According to r2SCAN+D3(BJ)-ATM, monoclinic Ag2GaInSe2Te2 in C2, #5 has a volume of 28.9 Å³ per atom.
According to HSE06, tetragonal CaGe2Ru2Sr in P4mm, #99 has a volume of 22.1 Å³ per atom.